DFT (PBEsol) run on SnPo (110) (F-43m, no. 216), 5.1 Å film finished: theoretical band gap = 0.94 eV
r2SCAN+SOC run on Nb2S (100) (C2/m, no. 12), 20.4 Å film finished: work function = 3.94 eV
PET-OMat-S (machine-learned potential) run on GaNiPtRh (F-43m, no. 216) finished: lowest optical phonon at the zone centre (negative if imaginary) = 123.9 cm⁻¹
DFT (r2SCAN) run on Bi4CuAu5 (110) (I4, no. 79), 18.2 Å film finished: theoretical band gap = 0.00 eV
hybrid DFT (HSE06) run on Pd2ZrMg (110) (Fm-3m, no. 225), 9.2 Å film (remark: doubtful) finished: density of states within about 0.2 eV of the Fermi level = 0.541 states/eV per atom
DFT (r2SCAN) run on CoHf3 (Cmcm, no. 63), v_Hf× defect (15-fold site), 24-atom cell (remark: doubtful: a label or description may not fit the structure that was computed) finished: mean outward shift of the defect site's first shell of neighbours = -0.013 Å
MGGAC run on SrIrZn2 (P63/mmc), (10-10) surface, 11.2 Å film finished: work function = 3.30 eV
r2SCAN+D3(BJ) run on WTaS2Se2 (R3m, no. 160), Cl_Se defect (next to 3 W), 1 in 8 finished: lattice constant a = 3.307 Å, lattice constant c = 36.98 Å, mean distance from the doped site to its 3 nearest neighbours = 2.488 Å, change in volume per atom = -2.089 %
WC run on Heusler GaMnCo2 (Fm-3m, no. 225) finished: density of states within about 0.2 eV of the Fermi level = 0.549 states/eV per atom, mean Fermi velocity = 1.914 10⁵ m/s, spin polarisation near the Fermi level = 77.23 %, largest spin moment on one atom = 2.558 μB [experimental value: ordered moment = 3 μB (L21, for Mn)]
DFT (r2SCAN) run on ZrPt4Pd (Cmcm), (010) surface, 11.9 Å film finished: mean distance to the nearest neighbour = 2.763 Å, distance between the film's outermost nuclei = 9.984 Å, shortest distance between two atoms = 2.724 Å
HISS run on Zn7V (Fm-3m, no. 225) (remark: doubtful: a missing or small moment may come from starting with too little spin, or none) finished: density of states within about 0.4 eV of the Fermi level = 0.195 states/eV per atom
hybrid DFT (HSE06) run on Mo2CrCN2 (P-6m2, no. 187), S_N defect, 1 in 8 finished: density of states within about 0.4 eV of the Fermi level = 0.173 states/eV per atom, spin polarisation near the Fermi level = -25.42 %, net spin moment of the cell = 10.58 μB, largest spin moment on one atom = 2.556 μB
HSE06+D3(BJ) run on Sn2VS6 (R-3, no. 148) finished: density of states within about 0.2 eV of the Fermi level = 0.255 states/eV per atom
DFT (PBEsol) run on Sn2Co2Ca (101) (I4/mmm, no. 139), 3.9 Å film finished: density of states within about 0.2 eV of the Fermi level = 0.941 states/eV per atom, spin polarisation near the Fermi level = -39.26 %, largest spin moment on one atom = 0.662 μB
DFT (PBEsol) run on UCuGe (P-6m2), (11-20) surface, 8.2 Å film finished: work function = 3.88 eV
DFT (PBEsol) run on Sc4NS (010) (C2/m, no. 12), 8.4 Å film finished: surface energy = 1.59 J/m²
PBEsol+D3(BJ) run on monazite-type SrSeO4 (001), 10.4 Å film finished: ionization potential = 7.38 eV
DFT (PBEsol) run on CuAgCo2 (R-3m, no. 166) finished: longitudinal speed of sound in a polycrystal = 5.234 km/s, transverse speed of sound in a polycrystal = 2.656 km/s, elastic Debye temperature = 383.1 K
HISS run on Ru2MgGe2 (I4/mmm, no. 139) finished: density of states within about 0.4 eV of the Fermi level = 0.173 states/eV per atom
hybrid DFT (HSE06) run on LaIrNi2 (R3m), (11-20) surface, 8.4 Å film finished: density of states within about 0.2 eV of the Fermi level = 0.480 states/eV per atom
DFT (LDA) run on PbBiO2Cl (Cmcm), (110) surface, 15.3 Å film finished: ionization potential = 5.58 eV
MACE-MPA-0 (machine-learned potential) run on Sn3TiSc2Na2O12 (R3, no. 146) finished: bulk modulus = 139 GPa
DFT (PBEsol) run on Ga3Zn4Ba2Ge (C222, no. 21) finished: density of states within about 0.4 eV of the Fermi level = 0.454 states/eV per atom
MS2 run on NiRu (P3m1, no. 156), Cu_Ni defect (site 3 of 4), 25% Cu finished: density of states within about 0.4 eV of the Fermi level = 1.078 states/eV per atom
DFT (PBEsol) run on HP2-SiS2, Co_Si defect (site 3 of 3), 1 in 12 finished: net spin moment of the cell = 1 μB, largest spin moment on one atom = 0.673 μB
HSEsol run on Ir2Mn3CrTi6 (Amm2, no. 38) finished: net magnetic moment = 0.22 μB per atom
SOGGA run on Ir2LaSiGe (I212121, no. 24) (remark: doubtful: it includes the strain energy of another functional's geometry) finished: energy of mixing from LaIr2Ge2 and LaIr2Si2 in the P4/nmm structure = 3.094 meV/atom
DFT (PBEsol) run on Ga5PdLa (P4/mmm, no. 123), Ce_La defect, 1 in 4 finished: density of states within about 0.4 eV of the Fermi level = 0.528 states/eV per atom
DFT (r2SCAN) run on InNi3 (P63/mmc, no. 194), Ta_In defect, 1 in 6 finished: density of states within about 0.4 eV of the Fermi level = 0.919 states/eV per atom, spin polarisation near the Fermi level = -20.00 %, largest spin moment on one atom = 0.190 μB
mBEEF run on La4Mg3Ge (P4/mmm, no. 123), Cd_Mg defect (14-fold site), 1 in 12 finished: density of states within about 0.4 eV of the Fermi level = 0.912 states/eV per atom
DFT (r2SCAN) run on V3Ta3Si2 (R32, no. 155) finished: density of states within about 0.4 eV of the Fermi level = 1.072 states/eV per atom, shear modulus (Hill average) = 67.84 GPa, Young's modulus (Hill average) = 183.0 GPa, energy of mixing from V3Si and Ta3Si in the Pm-3n structure = 33.52 meV/atom, Poisson's ratio (Hill average) = 0.349, longitudinal speed of sound in a polycrystal = 5.254 km/s
DFT (PBEsol) run on Ga6InP7 (R3, no. 146) finished: mean electronic relative permittivity = 10.79, long-wavelength refractive index (mean over directions) = 3.285